1. GaAl3Sb4 (R3m): WC calculated band gap 0.50 eV
2. Sr3Mg3N2Sb2 (Fmmm): hybrid DFT (HSE06) volume 22.1 Å³/atom
3. rhombohedral GeTe, under uniaxial strain of -0.5% in the [1-100] direction: MACE-MPA-0 (machine-learned potential) (remark: without LO-TO splitting) highest zone-center phonon frequency 141 cm-1; vs lab value: unstrained GeTe (rhombohedral, R3m): highest zone-centre phonon 140 cm⁻¹ (A1 mode, Raman)
4. InAlS3 (Cc): DFT-LDA volume 22.5 Å³/atom